We ran PBEsol on Hf-doped SrTiO₃ perovskite (1 Hf replacing Ti per 4 f.u.) ((110) film clamped to the lattice of SrRuO3, space group P1, pseudocubic axes a ≤ b, single domain at 0 K and fixed strain) (remark: the same calculation in r2SCAN+rVV10 missed its lab check; for one orientation of the dopants; seems to include a switch that may be irreversible; the cell is polar, so this may be a frozen ferroelectric's response; omits the quantum motion that keeps real SrTiO3 non-polar) and found that its secant permittivity along the film normal between ±1 MV/cm is 224, its change in out-of-plane polarization from 0 to 1 MV/cm, for the stiffer sign of the field is 18.41 μC/cm² and its volumetric energy storage density (ESD) at 1 MV/cm across the film thickness in the stiffer bias polarity is 4.65 J/cm³. When rutile TiO2 with 2 Gd for Ti and 1 O vacancy in 16 formula units (lowest arrangement found, stress-free, space group P1, the ideal rutile cell's axes a ≤ b, single domain at 0 K and fixed strain) is calculated with PBEsol (remark: the same calculation in r2SCAN+rVV10 missed its lab check; the rutile cell is partly reconstructed; the rutile cell can't hold a distortion that may lower it; the field probably drives it into or near another form; the cell is polar, so this may be a frozen ferroelectric's response; undoped rutile TiO2 comes out much too soft), the effective k value along c over ±1 MV/cm is 208, the polarization change ΔP from 0 to 1 MV/cm along the stiffer of the ±c directions is 9.14 μC/cm², the W_st at 1 MV/cm (along c, stiffer sense) is 4.40 J/cm³, the ΔP_c at 1 MV/cm (E ∥ c, softer sense) is 27.51 μC/cm² and the energy storage density at 1 MV/cm in the softer direction along the c axis is 14.99 J/cm³. We ran r2SCAN+rVV10 with PBEsol's Born charges and ε∞ on perovskite SrTiO₃ with 2 Gd substituting for Sr and 1 Sr vacancy per 4 formula units (lowest arrangement found, stress-free, space group Pm, pseudocubic axes a ≤ b ≤ c, single domain at 0 K and fixed strain) (remark: this method missed its lab check; the cell is polar, so this may be a frozen ferroelectric's response; omits the quantum motion that keeps real SrTiO3 non-polar) and found that its effective k value along c over ±1 MV/cm is 85.1, its field-induced polarization at 1 MV/cm along the c axis is 7.45 μC/cm² and its stored energy density U under an electric field of 1 MV/cm along c is 3.63 J/cm³. We ran LDA on BaZrO₃ crystallized in a perovskite lattice ((001) film at +3% biaxial strain, space group Ima2, pseudocubic axes a ≤ b, single domain at 0 K and fixed strain) (remark: not checked against measurements; functionals disagree on how polar it is; the cell is polar, so this may be a frozen ferroelectric's response; its symmetry isn't settled) and found that its secant permittivity along the film normal between ±1 MV/cm is 36.9, its out-of-plane induced polarization at 1 MV/cm is 3.18 μC/cm² and its out-of-plane W_st at 1 MV/cm is 1.59 J/cm³. When SrTiO₃ in the perovskite structure with 1 La and 1 Al substituting for Sr and Ti, respectively, per 4 f.u. (lowest arrangement found, (110) film at +2% biaxial strain, space group P1, pseudocubic axes a ≤ b, single domain at 0 K and fixed strain) is calculated with LDA (remark: the same calculation in r2SCAN+rVV10 missed its lab check; functionals disagree on how polar it is; for one orientation of the dopants; the cell is polar, so this may be a frozen ferroelectric's response; omits the quantum motion that keeps real SrTiO3 non-polar), the secant permittivity along the film normal between ±1 MV/cm is 112, the change in out-of-plane polarization from 0 to 1 MV/cm, for the stiffer sign of the field is 7.35 μC/cm² and the volumetric energy storage density (ESD) at 1 MV/cm across the film thickness in the stiffer bias polarity is 3.35 J/cm³. When a TiO₂/GeO₂ superlattice (rutile phase, (110) stacking) (2 and 2 cation planes in turn, stress-free, space group Pmma, the ideal rutile cell's axes a ≤ b, single domain at 0 K and fixed strain) is calculated with LDA (remark: the same calculation in r2SCAN+rVV10 missed its lab check; the soft mode is very sensitive to the pseudopotentials; undoped rutile TiO2 comes out much too soft), the ε_r (E ⊥ layers, between ±1 MV/cm) is 26.5, the ΔP_⊥ at an out-of-plane field of 1 MV/cm is 2.26 μC/cm² and the stored energy density at an out-of-plane field of 1 MV/cm is 1.13 J/cm³. When a coherent periodic TiO₂/ZrO₂ multilayer in the anatase structure with (001)-oriented layers (1 and 1 cation planes in turn, stress-free, space group C2, the ideal anatase cell's axes a ≤ b, single domain at 0 K and fixed strain) is calculated with LDA (remark: the same calculation in r2SCAN+rVV10 missed its lab check; the cell is polar, so this may be a frozen ferroelectric's response), the ε_r (E ⊥ layers, between ±1 MV/cm) is 23.8, the ΔP_⊥ at an out-of-plane field of 1 MV/cm is 2.02 μC/cm² and the stored energy density at an out-of-plane field of 1 MV/cm is 1.01 J/cm³. We ran LDA on a rutile cell of 16 TiO₂ formula units with 2 Ti replaced with Al and 1 O atom removed (lowest arrangement found, (110) film strained 50% of the way to the lattice of SnO2, space group Cm, the ideal rutile cell's axes a ≤ b, single domain at 0 K and fixed strain) (remark: the same calculation in r2SCAN+rVV10 missed its lab check; the rutile cell can't hold a distortion that may lower it; for one orientation of the dopants; the cell is polar, so this may be a frozen ferroelectric's response; undoped rutile TiO2 comes out much too soft) and found that its secant permittivity along the film normal between ±1 MV/cm is 41.4, its change in out-of-plane polarization from 0 to 1 MV/cm, for the stiffer sign of the field is 3.55 μC/cm² and its volumetric energy storage density (ESD) at 1 MV/cm across the film thickness in the stiffer bias polarity is 1.76 J/cm³. When anatase TiO2 with 4 Sn for Ti in 8 formula units (one quasi-random cell, stress-free, space group P2221, the ideal anatase cell's axes a ≤ b, single domain at 0 K and fixed strain) is calculated with PBEsol (remark: the same calculation in r2SCAN+rVV10 missed its lab check), the b-axis relative permittivity between −1 and +1 MV/cm is 58.3, the induced polarisation along the b axis at 1 MV/cm is 5.07 μC/cm² and the dielectric energy density at an applied field of 1 MV/cm in the b direction is 2.04 J/cm³. We ran r2SCAN+rVV10 with PBEsol's Born charges and ε∞ on a (110) superlattice of perovskite SrTiO3 and BaTiO3 (1 and 1 cation planes in turn, stress-free, space group Pm, pseudocubic axes a ≤ b, single domain at 0 K and fixed strain) (remark: this method missed its lab check; the cell is polar, so this may be a frozen ferroelectric's response; omits the quantum motion that keeps real SrTiO3 non-polar) and found that its ε_r (E ⊥ layers, between ±1 MV/cm) is 70.4, its polarization induced by 1 MV/cm (normal to the layers, in the stiffer sense) is 4.72 μC/cm², its energy density stored at 1 MV/cm (normal to the layers, in the stiffer sense) is 2.25 J/cm³, its polarization induced by 1 MV/cm (normal to the layers, in the softer sense) is 7.56 μC/cm² and its energy density stored at 1 MV/cm (normal to the layers, in the softer sense) is 4.28 J/cm³. When TiO₂ in the rutile structure ((101) film clamped to the lattice of SnO2, space group Pc, the ideal rutile cell's axes, single domain at 0 K and fixed strain) is calculated with PBEsol (remark: the same calculation in r2SCAN+rVV10 missed its lab check; the cell is polar, so this may be a frozen ferroelectric's response; undoped rutile TiO2 comes out much too soft), the secant permittivity along the film normal between ±1 MV/cm is 192, the change in out-of-plane polarization from 0 to 1 MV/cm, for the stiffer sign of the field is 13.43 μC/cm² and the volumetric energy storage density (ESD) at 1 MV/cm across the film thickness in the stiffer bias polarity is 6.29 J/cm³. We ran r2SCAN+rVV10 with PBEsol's Born charges and ε∞ on the Ruddlesden–Popper (RP) compound Ba₄Zr₃O₁₀ (stress-free, space group I4/mmm, the ideal Ruddlesden-Popper cell's axes a ≤ b, single domain at 0 K and fixed strain) (remark: not checked against measurements) and found that its b-axis relative permittivity between −1 and +1 MV/cm is 44.4, its induced polarisation along the b axis at 1 MV/cm is 3.84 μC/cm² and its dielectric energy density at an applied field of 1 MV/cm in the b direction is 1.92 J/cm³. When perovskite CaTiO3 with 1 N for O and 1 F for O in 8 formula units (lowest arrangement found, stress-free, space group P1, pseudocubic axes a ≤ b ≤ c, single domain at 0 K and fixed strain) is calculated with PBEsol (remark: the same calculation in r2SCAN+rVV10 missed its lab check; functionals disagree on how polar it is; the cell is polar, so this may be a frozen ferroelectric's response; r2SCAN+rVV10 overestimates undoped CaTiO3's permittivity), the b-axis relative permittivity between −1 and +1 MV/cm is 136, the electric-field-induced polarisation at 1 MV/cm along the stiffer of +b and −b is 11.40 μC/cm², the energy-storage density W at E = 1 MV/cm (E ∥ b, stiffer polarity) is 5.05 J/cm³, the field-induced polarization at 1 MV/cm along b in the softer sense is 12.53 μC/cm² and the energy-storage density W at E = 1 MV/cm (E ∥ b, softer polarity) is 5.54 J/cm³. We ran PBEsol on rutile TiO2 with 1 Lu for Ti and 1 F for O in 8 formula units (lowest arrangement found, stress-free, space group Imm2, the ideal rutile cell's axes a ≤ b, single domain at 0 K and fixed strain) (remark: the same calculation in r2SCAN+rVV10 missed its lab check; undoped rutile TiO2 comes out much too soft) and found that its b-axis relative permittivity between −1 and +1 MV/cm is 97.4, its electric-field-induced polarisation at 1 MV/cm along the stiffer of +b and −b is 8.29 μC/cm², its energy-storage density W at E = 1 MV/cm (E ∥ b, stiffer polarity) is 4.04 J/cm³, its field-induced polarization at 1 MV/cm along b in the softer sense is 8.78 μC/cm² and its energy-storage density W at E = 1 MV/cm (E ∥ b, softer polarity) is 4.35 J/cm³. When CaTiO₃ in the perovskite structure with 1 Al and 1 F substituting for Ti and O, respectively, per 8 f.u. (lowest arrangement found, stress-free, space group P1, pseudocubic axes a ≤ b ≤ c, single domain at 0 K and fixed strain) is calculated with LDA (remark: the same calculation in r2SCAN+rVV10 missed its lab check; the cell is polar, so this may be a frozen ferroelectric's response; r2SCAN+rVV10 overestimates undoped CaTiO3's permittivity), the effective k value along c over ±1 MV/cm is 109, the polarization change ΔP from 0 to 1 MV/cm along the stiffer of the ±c directions is 8.60 μC/cm², the W_st at 1 MV/cm (along c, stiffer sense) is 3.81 J/cm³, the ΔP_c at 1 MV/cm (E ∥ c, softer sense) is 10.51 μC/cm² and the energy storage density at 1 MV/cm in the softer direction along the c axis is 4.75 J/cm³. When rutile TiO₂ codoped with 2 Sc_Ti and 2 Sb_Ti per 8 f.u. (lowest arrangement found, stress-free, space group C2/m, the ideal rutile cell's axes a ≤ b, single domain at 0 K and fixed strain) is calculated with r2SCAN+rVV10 with PBEsol's Born charges and ε∞ (remark: this method missed its lab check; undoped rutile TiO2 comes out much too soft), the b-axis relative permittivity between −1 and +1 MV/cm is 47.4, the induced polarisation along the b axis at 1 MV/cm is 4.11 μC/cm² and the dielectric energy density at an applied field of 1 MV/cm in the b direction is 2.06 J/cm³.